When B migration by the interstitial mechanism in TaN (P-6m2) (at rest B takes a site of N and pushes that atom out) is calculated with PBEsol on rescaled r2SCAN geometries (remark: not checked against measurements; the path seems to pass a lower site, so the real barrier is higher; reaching this path from the most stable site may cost more), the migration barrier for diffusion within the (001) plane (without zero-point energy) is 0.65 eV and the migration barrier for diffusion within the (001) plane (with zero-point energy from r2SCAN) is 0.61 eV.

We ran transition-state theory on optB88-vdW//r2SCAN+rVV10 on the reaction Mo(MeCp)(CO)2(NO) → Mo(MeCp)(CO)(NO)* + CO (Mo(MeCp)(CO)2(NO) = dicarbonyl(methylcyclopentadienyl)(nitrosyl)molybdenum) on silicon (100) surface, 2×1 dimer reconstruction, with one hydrogen atom on each dimer atom (1.18 nm² periodic slab, gas held at 10 Pa) (remark: r2SCAN+rVV10 missed its lab check on sticking probabilities) and found that its log10 of the net rate per site in s⁻¹, ignoring competing reactions (150 °C) is -11.2, its log10 of the net rate per site in s⁻¹, ignoring competing reactions (250 °C) is -9.3, its log10 of the net rate per site in s⁻¹, ignoring competing reactions (350 °C) is -8.0 and its log10 of the net rate per site in s⁻¹, ignoring competing reactions (450 °C) is -7.0.

When an H atom (neighbours In at 2.02 Å (which has 5 O), In at 2.14 Å (5 O), In at 2.30 Å (5 O); nearest O at 2.47 and 2.59 Å) at an O vacancy holding one H (charge +1; as H on metal; the missing O was bonded to 3 In and 1 Ga; nearest metals In at 2.2 Å, In at 2.2 Å, In at 2.3 Å, Ga at 2.4 Å and In at 3.1 Å) in amorphous In-Ga-Zn oxide (In:Ga:Zn = 4:1:1) is calculated with LAK on r2SCAN geometries (remark: such values missed their lab check, which had only other elements; a learned potential made the glass), the quadrupole coupling C_Q of ²H is 0.025 MHz and the field-gradient asymmetry η is 0.54.

When a Ga atom (bonded to 4 O; 3.93 Å from the defect) at an O vacancy holding one H (charge -1; as H on metal; the missing O was bonded to 2 In and 2 Ga; nearest metals Ga at 2.0 Å, In at 2.1 Å, In at 2.2 Å, Ga at 2.2 Å and In at 3.5 Å) in amorphous oxide with a metal composition of In:Ga:Zn = 3:2:1 is calculated with LAK on r2SCAN geometries (remark: such values missed their lab check; a learned potential made the glass; metals trap two of the electrons, and in HSE06 such forms are almost never as stable as charge +1), the quadrupole coupling C_Q of ⁷¹Ga is 10.8 MHz.

We ran ωB97M(2)//PBE0-D3(BJ) on the gas-phase reaction WCl3(NMe2)3 → WCl3(NMe2)2 + NMe2 (remark: not checked against measurements) and found that its bond dissociation enthalpy at 298 K is 226.2 kJ/mol.

When Ag on free-standing graphene with an N_4 divacancy (N substituting rim carbons) is calculated with HSE06+rVV10 on r2SCAN+rVV10 geometries (remark: not checked against measurements; leaving the opening costs more), the barrier to pass through the sheet from where it lands is 0.38 eV and the barrier to pass through the sheet from its deepest site is 0.30 eV.

When polar Pca2₁ ZrO2 containing Mg on 6.25% of cation sites together with compensating O-site vacancies on 3.12% of O sites (ε_biax = 0%, (111) film, one Zr30Mg2O62 SQS, monodomain, axes: 1 long, 3 along P (P = 0 in fluorite)) is calculated with r2SCAN+rVV10 (remark: not checked against measurements), the elastic constant C11 is 311 GPa, the elastic constant C22 is 379 GPa, the elastic constant C33 is 382 GPa, the elastic constant C23 is 133 GPa, the elastic constant C13 is 94 GPa and the elastic constant C12 is 144 GPa.

When a surface Hf atom (bonded to 3 O and 4 F, and to O of the adsorbate; 2.1 Å below the adsorbate-free surface's top heavy atom) beside intact adsorbed MeOH on fluorinated monoclinic HfO2(-111) with a surface F density of 18.3 × 10¹⁴ cm⁻² (surface coverage 0.76 nm⁻²) is calculated with PBEsol ΔSCF on r2SCAN+rVV10 geometries (remark: its lab check passed, but had no case like this; the surface is metastable, as it has a lower form; a bond of the surface opens; less sure for a transition metal in a compound), the core-level Hf 4f7/2 binding-energy shift (relative to the substrate's own line) is 0.96 eV.

We ran ωB97X-D3(BJ) on gaseous GeH2FCl⁺ (doublet, cation of: chlorofluorogermane) and found that its Hirshfeld charge on the Ge atom is 0.67 e, its Hirshfeld charge on each H atom is 0.04 e, its Hirshfeld charge on the F atom is -0.17 e, its Hirshfeld charge on the Cl atom is 0.41 e, its Hirshfeld spin population on the Ge atom is 0.03 and its Hirshfeld spin population on each H atom is 0.02.

When the reaction Ir(cyclo[CCHCHCHCH])(CH2CHCHCH2)* → Ir(CH2CHCHCH2)* + cyclo[CCHCHCHCH]* on Ir(111) is calculated with r2SCAN+rVV10//rev-vdW-DF2 (remark: this method puts whole depositions too far uphill), the reaction energy (each species adsorbed separately) is 0.91 eV.

When the Σ25 (430)[001] symmetric tilt grain boundary in rock-salt TiN is calculated with DFT-r2SCAN, the radius of the largest interstitial hole, to the nearest nucleus is 2.14 Å.

When the gas-phase dissociative ionization e⁻ + HNEt2 → CH3CH2NHCH2CH2 + H⁺ + 2 e⁻ (parent molecule: diethylamine) is calculated with B2GP-PLYP-D3(BJ)//ωB97X-D3(BJ) (remark: this method's mean absolute error is over its lab check's limit), the thermochemical threshold energy at 0 K is 17.80 eV.